Calculated properties

Within v2-sregTM, a neutral missing tellurium atom (next to 3 Hf) in a sheet of hafnium niobium telluride (Hf₂NbTe₆) (27-atom simulation cell) is found to have a vacuum work function of 4.86 eV.
The (100) face of barium zinc titanium selenide (BaZnTiSe₄) in P4/nbm (12.2 Å thick film) was studied in vdW-DF-cx, where its CBM depth below vacuum equals 4.16 eV.
Within DFT-PBEsol, intermetallic Ni₇Cu₂(101̄0) in P6̄2m (5.9 Å thick film) is found to have a DOS within ~0.2 eV of E_F of 1.639 states/eV per atom, a spin polarization around the Fermi energy of -77.34 % and a maximum atom-resolved spin moment of 0.787 Bohr magnetons.
Zinc on the germanium site in palladium germanide (Pd₂Ge) in I4/mmm (1-in-8 replacement) was studied in DFT-PBEsol, where its DOS within ~0.4 eV of E_F equals 0.417 states/eV per atom.